Simulation summary

formula & space group & functional & computed smallest direct gap [eV] \\
\hline
CdZnSeTe & R3m, rhombohedral & HSE06@PBE & 1.350 \\